Task: estimate the optB88-vdW result for HfTaRh₂ (P1̄) (remark: doubtful: it includes the strain energy of another functional's geometry).
Answer: excess enthalpy over a mechanical mixture of P21/m TaRh and P21/m HfRh 26.59 meV atom⁻¹